| Formula | Symmetry | Theory | Computed band gap [eV] |
|---|---|---|---|
| NbTaSi₂C₄ | P3m1 | DFT (LDA) | 0.00 |
| KCo₂P₂ | I4/mmm | vdW-DF3-opt2 | 0.00 |